Calculated properties

lone Sb adatom at a square-microfaceted A step on Pt(111) by RPBE (remark: the same calculation in r2SCAN+rVV10 missed its lab check on barriers) -> hop barrier on the terrace at the top of the step 0.260 eV, diffusion barrier for hopping along the lower step edge 0.614 eV, activation energy for hopping down over the step edge, starting at the upper edge 0.556 eV, Ehrlich–Schwoebel barrier for hopping (step-descent saddle energy minus terrace saddle energy) 0.157 eV, exchange barrier for interlayer transport down the step, measured from the upper-edge site 0.478 eV, saddle-point energy for step descent by exchange relative to the terrace-diffusion saddle point 0.079 eV
lone Zr adatom at a step of Rh(100) whose edge runs along a close-packed row by r2SCAN+rVV10 (remark: this method missed its lab check on barriers; the program warned about an electronic state; the slab's magnetism may be an artefact) -> hop barrier on the terrace at the top of the step 0.793 eV, diffusion barrier for hopping along the lower step edge 0.574 eV, activation energy for hopping down over the step edge, starting at the upper edge 1.515 eV, Ehrlich–Schwoebel barrier for hopping (step-descent saddle energy minus terrace saddle energy) 0.996 eV, exchange barrier for interlayer transport down the step, measured from the upper-edge site 0.880 eV, saddle-point energy for step descent by exchange relative to the terrace-diffusion saddle point 0.361 eV